DFT results

1. Ga$_4$AlSb$_5$ (#119), neutral Al vacancy, 50-atom cell, μ$_i$ = μ$_i$(pure element): HSE06 (remark: doubtful: it includes the strain energy of another functional's geometry) E$_{form}$ 3.29 eV
2. BaOsBiO$_6$ (#149), neutral O vacancy, 27-atom cell, μ$_i$ = μ$_i$(pure element): GGA-PBEsol E$_{form}$ 2.16 eV
3. HfTaSSe$_3$ (#156), neutral interstitial Ta, 24-atom cell, μ$_i$ = μ$_i$(pure element): LDA (remark: doubtful: it includes the strain energy of another functional's geometry) E$_{form}$ -0.26 eV
4. Sr$_2$IrNi (#160), neutral interstitial Sr, 28-atom cell, μ$_i$ = μ$_i$(pure element): BEEF-vdW (remark: doubtful: it includes the strain energy of another functional's geometry) E$_{form}$ 2.11 eV
5. Li3TaO4 (I-43m), neutral O vacancy (next to 3 Li and 3 Ta), 32-atom cell, from the pure elements: r²SCAN E$_{form}$ 6.30 eV
6. ScPt$_2$Zn (#194), neutral Sc-on-Pt antisite, 32-atom cell, μ$_i$ = μ$_i$(pure element): HSE06 (remark: doubtful: it includes the strain energy of another functional's geometry) E$_{form}$ 0.99 eV
7. Cd$_4$ZnTe$_5$ (#8), neutral Cd vacancy (site 1 of 4), 30-atom cell, μ$_i$ = μ$_i$(pure element): AM05 (remark: doubtful: it includes the strain energy of another functional's geometry) E$_{form}$ 2.52 eV
8. Ba$_6$PdN (#12), neutral H interstitial, 32-atom cell, μ$_i$ = μ$_i$(pure element): r²SCAN E$_{form}$ -0.80 eV
9. Ba$_6$S$_5$Te (#12), neutral Ba vacancy (site 2 of 2), 36-atom cell, μ$_i$ = μ$_i$(pure element): HSE06 (remark: doubtful: it includes the strain energy of another functional's geometry) E$_{form}$ 7.49 eV
10. PbCd$_3$Se$_3$Te (#25), neutral Cd vacancy (next to 2 Se and 2 Te), 32-atom cell, μ$_i$ = μ$_i$(pure element): GGA-PBEsol E$_{form}$ 2.08 eV
11. Al$_6$As$_5$Sb (#156), neutral As vacancy (site 2 of 5), 48-atom cell, μ$_i$ = μ$_i$(pure element): MACE-MPA-0 (machine-learned potential) E$_{form}$ 3.27 eV
12. Bi$_2$Sb$_2$S$_3$ (#166), neutral S vacancy (6-fold site), 28-atom cell, μ$_i$ = μ$_i$(pure element): LDA (remark: doubtful: it includes the strain energy of another functional's geometry) E$_{form}$ 2.34 eV
13. La$_2$Pd$_3$InSn$_4$ (#115), neutral Pd vacancy (5-fold site), 30-atom cell, μ$_i$ = μ$_i$(pure element): PET-MAD-S 1.6 (machine-learned potential) E$_{form}$ 1.05 eV
14. plutonium(III) chloride (#176), neutral He interstitial, 24-atom supercell, Pu-rich conditions: r²SCAN (remark: doubtful: it includes the strain energy of another functional's geometry) E$_{form}$ 0.13 eV
15. gadolinium disilicate (#14), neutral O vacancy (site 4 of 4), 44-atom cell, μ$_i$ = μ$_i$(pure element): HSE06 (remark: doubtful: it includes the strain energy of another functional's geometry) E$_{form}$ 6.08 eV
16. Hf$_4$IrCo$_3$ (#166), neutral Co vacancy (site 1 of 2), 32-atom cell, μ$_i$ = μ$_i$(pure element): BEEF-vdW (remark: doubtful: it includes the strain energy of another functional's geometry) E$_{form}$ 1.40 eV